Calculated properties

According to HISS, a Ge dangling bond (backed by three Si) with added OH near the interface of SiO2 on relaxed Si0.75Ge0.25(001) (0.6 Å into the Si0.75Ge0.25 from interface 2) (remark: one site in one model; one charge is only metastable; a lower structure may be missing; the passivant doesn't stay bonded at the defect; the defect moves or rebonds away from this site; its rebonding leaves an atom further out short of a bond; its depth differs with its charge; the same calculation in HSE06 missed its lab check) has a transition level above valence band of Si0.75Ge0.25 (0/-1) of 2.05 eV, a transition level above valence band of Si0.75Ge0.25 (0/-2) of 1.68 eV and a transition level above valence band of Si0.75Ge0.25 (-1/-2) of 1.31 eV.